Computed values

Within DFT (r2SCAN), L11 PtCu is found to have a temperature coefficient of resistivity at 300 K of 0.36 % per K, a ρ(77 K) of 0.57 μΩ cm, a resistivity of a 8 nm nanowire along the most favorable of the three axes at 300 K of 8.0 μΩ cm, a 300 K current-weighted mean free path of conduction electrons of 28 nm, a transport relaxation time τ_tr (Drude model, 300 K) of 28 fs and a κ_el at 300 K from the Wiedemann–Franz relation of 220 W/m-K.

Within HSE06 + SOC, hole-type charge carriers in Ag₂InAlTe₄ in I-4 is found to have a 900 K Seebeck coefficient when doped to 1e+18 carriers per cubic centimeter of 630 μV/K, a 900 K Seebeck coefficient when doped to 1e+19 carriers per cubic centimeter of 433 μV/K, a 900 K Seebeck coefficient when doped to 1e+20 carriers per cubic centimeter of 244 μV/K and a 900 K Seebeck coefficient when doped to 1e+21 carriers per cubic centimeter of 94 μV/K.

LaMnGe in P4/nmm was studied in DFT-PBEsol, where its resistivity ρ_a at T = 300 K equals 120 μΩ cm and its c-axis resistivity at 300 K equals 100 μΩ cm.

Electrons as charge carriers in AgIn₃As₂S₂ in P-4m2 was studied in r²SCAN + SOC (remark: The undoped crystal's own electrons and holes change the coefficient by 10 μV/K or more up to 10¹⁸ per cm³ at 600 K and up to 10¹⁹ at 900 K, and the second set's often at heavier doping and lower temperature too. Those values hang on the gap, and on giving electrons and holes the same relaxation time. r2SCAN usually makes a gap too narrow. HSE06 gives these bands a gap of 0.66 eV), where its 600 K Seebeck coefficient when doped to 1e+18 carriers per cubic centimeter equals -152 μV/K and its 600 K Seebeck coefficient when doped to 1e+19 carriers per cubic centimeter equals -94 μV/K.

YNiAl3 in Pnma was studied in DFT (r2SCAN), where its highest phonon energy ħω_max equals 49 meV.

InAlS₃ in Cmc2₁ (absolute temperature 600 K) was studied in r²SCAN+rVV10, where its 50% thermal conductivity accumulation frequency at 100 nm grain size equals 67 1/cm and its 90% thermal conductivity accumulation frequency at 100 nm grain size equals 157 1/cm.

Holes in NaSmSe2 in R-3m was studied in r²SCAN + SOC, where its 900 K Seebeck coefficient when doped to 1e+18 carriers per cubic centimeter equals 703 μV/K, its 900 K Seebeck coefficient when doped to 1e+19 carriers per cubic centimeter equals 505 μV/K, its 900 K Seebeck coefficient when doped to 1e+20 carriers per cubic centimeter equals 310 μV/K and its 900 K Seebeck coefficient when doped to 1e+21 carriers per cubic centimeter equals 132 μV/K.

Within DFT (r2SCAN), YOF (yttrium oxide fluoride) in Pbca is found to have a high-frequency dielectric constant of 3.27, a phonon contribution to the static permittivity of 9.78, a refractive index n of 1.81, a birefringence magnitude of 0.039, a reflectance R (hν < E_g) of 0.083 and an electronic polarizability α_e of 4.05 Å³ per formula unit. Measurements on YOF (orthorhombic) find a refractive index of 1.76 (at 589 nm).